Computed values

| compound | space group | system | functional | net magnetization [μB per atom] |
|---|---|---|---|---|
| FeCo6Ni2 | Immm | (001) surface, 10.5 Å film | r²SCAN | 1.8 |